At the LDA level, Te replacing I (site 1 of 2) in monoclinic GaI3Na2 (space group C2/m) (sublattice concentration 1/15) shows a net spin moment of the cell of 1 μB and a largest spin moment on one atom of 0.126 μB.
According to GGA-PBEsol, Au replacing Pt (next to 8 Ni and 4 Pt) in orthorhombic Ni5Pt3 (space group Cmmm) (sublattice concentration 1/12) has a density of states within about 0.4 eV of the Fermi level of 1.502 states/eV per atom, a spin polarisation near the Fermi level of -44.43 %, a net spin moment of the cell of 16.98 μB and a largest spin moment on one atom of 0.735 μB.
At the GGA-PBEsol level, α-TiO (space group C2/m) (remark: doubtful: the average over energy may be far from the value at the Fermi level itself, and can even change the other way) shows a density of states within about 0.4 eV of the Fermi level of 0.434 states/eV per atom.
According to r2SCAN+SOC, neutral Na on the Tl site (next to 4 K, 2 Na and 6 Tl) in rhombohedral K8Na3Tl13 (space group R-3m) (calculated in a cell of 24 atoms) has a density of states within about 0.4 eV of the Fermi level of 0.342 states/eV per atom.